{"compound": "Ba₃Hf₂O₇", "space_group": "I4/mmm", "method": "a fit to the RPA's screening (on r²SCAN's bands)", "inverse screening radius [Å⁻¹]": 1.40}
{"compound": "BaGa₂GeS₆", "space_group": "P1", "method": "a fit to the RPA's screening (on r²SCAN's bands)", "inverse screening radius [Å⁻¹]": 1.25}
{"compound": "ferroelectric LiTaO₃", "space_group": "R3c", "method": "a fit to the RPA's screening (on r²SCAN's bands)", "inverse screening radius [Å⁻¹]": 1.40}
{"compound": "Sr2Bi2S5", "space_group": "P-3m1", "method": "a fit to the RPA's screening (on r²SCAN's bands)", "inverse screening radius [Å⁻¹]": 1.21}
{"compound": "AgHg₂GaS₄", "space_group": "I-42m", "method": "a fit to the RPA's screening (on r²SCAN's bands)", "inverse screening radius [Å⁻¹]": 1.23}
{"compound": "Ca₂BeN₂", "space_group": "I4/mmm", "method": "a fit to the RPA's screening (on r²SCAN's bands)", "inverse screening radius [Å⁻¹]": 1.32}
{"compound": "YZnPO", "space_group": "R-3m", "method": "a fit to the RPA's screening (on r²SCAN's bands)", "inverse screening radius [Å⁻¹]": 1.34}
{"compound": "KCdAs", "space_group": "P4/nmm", "method": "a fit to the RPA's screening (on r²SCAN's bands)", "inverse screening radius [Å⁻¹]": 1.16}
{"compound": "Ca₃InP₃", "space_group": "Pnma", "method": "a fit to the RPA's screening (on r²SCAN's bands)", "inverse screening radius [Å⁻¹]": 1.22}
{"compound": "HgGa₄Sb₄Te", "space_group": "R3m", "method": "a fit to the RPA's screening (on r²SCAN's bands)", "inverse screening radius [Å⁻¹]": 1.14}
{"compound": "BaGa₂As₂", "space_group": "P2₁/c", "method": "a fit to the RPA's screening (on r²SCAN's bands)", "inverse screening radius [Å⁻¹]": 1.18}
{"compound": "Mg₈Cd₇SnTe₄Se₁₂", "space_group": "P1", "method": "a fit to the RPA's screening (on r²SCAN's bands)", "inverse screening radius [Å⁻¹]": 1.14}
{"compound": "Ag3NbTe2Se2", "space_group": "Cmm2", "method": "a fit to the RPA's screening (on r²SCAN's bands)", "inverse screening radius [Å⁻¹]": 1.19}
{"compound": "BiIn2AsS6", "space_group": "P21", "method": "a fit to the RPA's screening (on r²SCAN's bands)", "inverse screening radius [Å⁻¹]": 1.25}
{"compound": "AgAlTeSe", "space_group": "I2₁2₁2₁", "method": "a fit to the RPA's screening (on r²SCAN's bands)", "inverse screening radius [Å⁻¹]": 1.19}
{"compound": "BaWN₃", "space_group": "P2₁/c", "method": "a fit to the RPA's screening (on r²SCAN's bands)", "inverse screening radius [Å⁻¹]": 1.31}
{"compound": "ordered AgIn₀.₅Al₀.₅O₂", "space_group": "P-3m1", "method": "a fit to the RPA's screening (on r²SCAN's bands)", "inverse screening radius [Å⁻¹]": 1.39}
{"compound": "Sc₂Se₂S", "space_group": "C2/m", "method": "a fit to the RPA's screening (on r²SCAN's bands)", "inverse screening radius [Å⁻¹]": 1.26}
{"compound": "Rb₂CdO₂", "space_group": "Pbcn", "method": "a fit to the RPA's screening (on r²SCAN's bands)", "inverse screening radius [Å⁻¹]": 1.28}
{"compound": "Y₂O₂Te", "space_group": "I4/mmm", "method": "a fit to the RPA's screening (on r²SCAN's bands)", "inverse screening radius [Å⁻¹]": 1.32}
{"compound": "Bi₃ScO₆", "space_group": "R-3", "method": "a fit to the RPA's screening (on r²SCAN's bands)", "inverse screening radius [Å⁻¹]": 1.30}
{"compound": "YScO₃", "space_group": "Ibca", "method": "a fit to the RPA's screening (on r²SCAN's bands)", "inverse screening radius [Å⁻¹]": 1.39}
{"compound": "Ca2Ge7O16", "space_group": "P-4b2", "method": "a fit to the RPA's screening (on r²SCAN's bands)", "inverse screening radius [Å⁻¹]": 1.39}
{"compound": "ordered MoSe₀.₅S₁.₅", "space_group": "P3m1", "method": "a fit to the RPA's screening (on r²SCAN's bands)", "inverse screening radius [Å⁻¹]": 1.37}
{"compound": "double perovskite La₂MgTiO₆", "method": "a fit to the RPA's screening (on r²SCAN's bands)", "inverse screening radius [Å⁻¹]": 1.45}
{"compound": "tausonite (SrTiO₃)", "method": "a fit to the RPA's screening (on r²SCAN's bands)", "inverse screening radius [Å⁻¹]": 1.44}
{"compound": "Ca2Zn2P3", "space_group": "C2/m", "method": "a fit to the RPA's screening (on r²SCAN's bands)", "inverse screening radius [Å⁻¹]": 1.26}
{"compound": "NaSrHfSbO₆", "space_group": "F-43m", "method": "a fit to the RPA's screening (on r²SCAN's bands)", "inverse screening radius [Å⁻¹]": 1.41}
{"compound": "Cd5OS4", "space_group": "I-4m2", "method": "a fit to the RPA's screening (on r²SCAN's bands)", "inverse screening radius [Å⁻¹]": 1.24}
{"compound": "K₂Ca₂Si₂O₇", "space_group": "P-31m", "method": "a fit to the RPA's screening (on r²SCAN's bands)", "inverse screening radius [Å⁻¹]": 1.43}
{"compound": "LaSbO4", "space_group": "P21/c", "method": "a fit to the RPA's screening (on r²SCAN's bands)", "inverse screening radius [Å⁻¹]": 1.40}
{"compound": "InSbS4", "space_group": "P2/m", "method": "a fit to the RPA's screening (on r²SCAN's bands)", "inverse screening radius [Å⁻¹]": 1.27}